At the PBEsol + SOC level, tungsten aluminum boride in Cmcm shows a plasma frequency along the a axis of 4.1 eV, a plasma frequency along the b axis of 2.0 eV and a plasma energy along the c axis of 3.1 eV.

At the r²SCAN level, Ti2ZnC MAX phase shows a plasma frequency along the a axis of 5.0 eV and a plasma energy along the c axis of 2.1 eV.